According to r2SCAN meta-GGA, an O atom (bonded to 1 In and 2 Ga at 1.83 to 2.12 Å) in low-density amorphous InGaZnO₄ (4.75 g/cm³) (undefected host, quenched structure no. 1) (remark: such values missed their lab check; a learned potential made the glass) has a ¹⁷O quadrupole coupling constant (C_Q) of 6.23 MHz and an asymmetry parameter η of the electric field gradient tensor of 0.06.